- AbC BaC-stacked SnSSe on ZrS2, with SnSSe ordered Se-Sn-S from the bottom, sites lettered from the bottom, anions in capitals, strained to a common lattice: r2SCAN+rVV10 (remark: not checked against measurements) total energy relative to the AbC AcB stacking 13.24 meV per unit cell, vertical separation between the closest atomic planes of neighboring layers 3.183 Å, electrostatic potential of the top vacuum region relative to the bottom one -285.0 mV, interlayer shear phonon frequency with the layers treated as rigid 13.3 cm⁻¹, interlayer breathing mode frequency in the rigid-layer approximation 33.1 cm⁻¹, transferred electron density Δn (bottom layer → top layer) -0.52 ×10¹² cm⁻²